rev-vdW-DF2 gives the reaction Co(CH3CH(CH3)NCHCNCH(CH3)CH3)* → Co* + CH3CH(CH3)NCHCNCH(CH3)CH3* on Co/Si-terminated CoSi2(110) (remark: an earlier saddle may be higher) a breaking Co-N bond distance at the TS of 2.53 Å, a rigid-slab imaginary frequency at the first-order saddle point, given as a positive number of 48 cm^-1, a total net Bader charge of the adsorbed species in the TS geometry of -1.45 e and a zero-point energy correction to the forward activation energy of 0.00 eV.